First-principles data

Calculations on an O atom (bonded to 1 In and 3 Zn; 2.63 Å from the defect) at an O vacancy holding two H (charge 0; as two H on metals; the missing O was bonded to 3 In and 1 Zn; nearest metals In at 2.0 Å, In at 2.1 Å, Zn at 2.5 Å, In at 2.6 Å and Zn at 3.2 Å) in a-In–Ga–Zn–O with cation ratio In:Ga:Zn = 2:1:3 with r²SCAN (remark: such values missed their lab check; a learned potential made the glass) yield a C_Q(¹⁷O) of 2.18 MHz and an electric-field-gradient (EFG) asymmetry η of 0.37.
With PW6B95-D3(BJ)//ωB97X-D3(BJ), we obtain for the vapor-phase protonolysis of Co(acac)2 with HI, yielding Co(acac)I + 4-hydroxypent-3-en-2-one (Hacac: acetylacetone (enol), acac: acetylacetonate) (remark: the same calculation in ωB97M-V missed its lab check on transition metals' reaction enthalpies) an enthalpy change of the reaction at 298 K of 17.3 kJ mol⁻¹.
With BEEF-vdW on rescaled rev-vdW-DF2 geometries, we obtain for C substituting for one Al atom at a depth of 2.9 Å in Al-terminated NiAl(100) (remark: the same calculation in rev-vdW-DF2 missed its lab check on pure metals; metastable, as a structure with a displaced host atom lies lower; reference state: a host atom moved far off its site; reference state: metastable, as a structure with a displaced host atom lies lower) a solute segregation energy (zero at the corresponding site 5.7 Å deep, negative where this site is more stable) of -0.37 eV.
Calculations on Ni_1 on Hf(0001) with transition-state theory on RPBE with PBEsol's prefactor (remark: the same calculation in r2SCAN+rVV10 missed its lab check on barriers; the slab's magnetism may be an artefact) yield a hopping rate per path in the easiest direction at 25 °C of 2.3e+08 s⁻¹, a hopping rate per path in the easiest direction at 100 °C of 1.6e+09 s⁻¹, a hopping rate per path in the easiest direction at 250 °C of 1.4e+10 s⁻¹ and a hopping rate per path in the easiest direction at 400 °C of 4.5e+10 s⁻¹.
Calculations on V_O near the HfO<sub>2</sub>/GaN(0001) interface (3.9 Å into the amorphous HfO2 from interface 2, the N face, (000-1), of GaN against HfO2, at a site bonded to 4 Hf) with HSE (remark: one site in one model) yield a total spin moment in charge state 0 of 0.00 μB and a minimum Hf–Hf distance across the vacancy (q = 0) of 3.28 Å.
Calculations on osmium diffusing by the vacancy mechanism in TiC in #225 (on C's site, paired with a vacancy of C) with r²SCAN (remark: not checked against measurements; an upper bound; activation energies built on it missed their lab check) yield a migration barrier in all three dimensions of 2.02 eV and an energy of the highest solute–vacancy exchange transition state above the lowest-energy solute–vacancy pair of 0.89 eV.
Calculations on a freestanding (001)-oriented HfO<sub>2</sub> thin film 6 cation layers thick, cut from the ferroelectric orthorhombic Pca2_1 phase (polar axis c, with 1 HF taken up on each face per 26 Å² cell, faces named by its polarization as cut) with HSE06 on r2SCAN+rVV10 geometries (remark: not checked against measurements; the film left that phase as it relaxed, and what it became depends on the search; sensitive to the arrangement of H) yield a difference in vacuum energy level, positively poled face minus negatively poled face of -0.27 eV.
With G0W0@ωB97X-D3(BJ)//ωB97X-D3(BJ), we obtain for gaseous La(vinyl)3 (name: trivinyllanthanum) (remark: not checked against measurements) a binding energy of occupied level 1, counted from the highest, with levels of like energy grouped of 8.5 eV, a binding energy of occupied level 2, counted from the highest, with levels of like energy grouped of 8.7 eV, a binding energy of occupied level 3, counted from the highest, with levels of like energy grouped of 9.0 eV, a binding energy of occupied level 4, counted from the highest, with levels of like energy grouped of 10.0 eV, a binding energy of occupied level 5, counted from the highest, with levels of like energy grouped of 10.3 eV and a binding energy of occupied level 6, counted from the highest, with levels of like energy grouped of 13.4 eV.
With ωB97M-V/SMD//B3LYP-D4, we obtain for H<sub>3</sub>PO<sub>4</sub>-facilitated water attack on cluster-modeled SiCN (SiF<sub>3</sub>-N(CH<sub>3</sub>)SiH<sub>3</sub>) with Si-N bond rupture in an aqueous medium (3 further explicit waters, etchant at 1 mol/L, associative path) (remark: this method missed its lab check) a Gibbs free energy of association of the separated reactants into the reactant complex at 25 °C of 23.4 kJ mol⁻¹, a Gibbs free energy change at 25 °C from the separated reactants to transition state 1 (Si-O bond-forming step) of 30.4 kJ mol⁻¹, a Gibbs free energy at 25 °C of adduct intermediate Int1 referenced to the infinitely separated reactants of 13.0 kJ mol⁻¹, a ΔG(separated reactants → TS2) at 25 °C with 2 H transfers in TS2 of 34.3 kJ mol⁻¹, a ΔG(separated reactants → adduct Int2) at 25 °C of -18.4 kJ mol⁻¹ and a free energy of the Si–O bond-forming transition state TS3 relative to the isolated reactants at 25 °C of -0.5 kJ mol⁻¹.
Calculations on carbon replacing copper in cuprite Cu<sub>2</sub>O with r²SCAN yield a Q<sub>Bader</sub>(C), q = -1 of 1.09 e.
With G₀W₀@r2SCAN + r2SCAN relaxation energies, we obtain for interstitial Ru in MgAl2O4 spinel in Fd-3m (remark: a lower state may be missing; less sure for a partly filled d or f shell; an unsure finite-size correction; the host's gap may be too narrow; not converged with the cell's size; not checked against measurements) a (+3/+2) triple donor level above the valence band of 3.40 eV.
With r2SCAN+rVV10 on rev-vdW-DF2 geometries, we obtain for an ordered monolayer of the amine C6H7N (R-NH2 → RNH2*, R = phenyl) on adsorbate-free Pd(111) surface (3.81 molecules per nm², 2 per cell) (remark: this kind of calculation missed its lab check; r2SCAN+rVV10's magnetism here may be an artefact; such changes were mostly too negative) a change in work function after coating (Δφ) of -2.15 eV.